Computed values

According to r²SCAN+rVV10, rhombohedral Cs₃Sb₂I₉ (R3m, No. 160) has a density of 4.75 g/cm^3, an energy relative to competing phases of 7 meV/atom and a cohesive energy (E_coh) of 2.53 eV atom⁻¹.